- Ge3Si2C (space group I-4m2, tetragonal), (001) biaxial strain, ε∥ = +1%, ε⊥ = 0: HSE06 (remark: doubtful) theoretical band gap 0.22 eV
- GeSnS2Se2 (space group Cm, monoclinic): r2SCAN+SOC theoretical band gap 0.65 eV